Q: What does r2SCAN give for an O atom (bonded to 1 In, 1 Ga and 2 Zn; 2.77 Å from the defect) at an O vacancy (charge +2; the missing O was bonded to 3 In and 1 Zn; nearest metals In at 2.2 Å, In at 2.3 Å, In at 2.6 Å, Zn at 2.7 Å and Ga at 3.1 Å) in InGaZnO4 quenched into the amorphous state at 3 K ps⁻¹ (remark: such values missed their lab check; a learned potential made the glass)?
A: The ¹⁷O quadrupole coupling constant (C_Q) is 2.31 MHz and the asymmetry parameter η of the electric field gradient tensor is 0.70.